Zr$_{2}$AlC(11$\bar{2}$0) surface [R$\bar{3}$m], 6.6 Å thick layer by DFT-r2SCAN → theoretical energy gap 0.00 eV
Mg3RhAl3Si2 [P-62m] by r2SCAN+SOC → theoretical energy gap 0.00 eV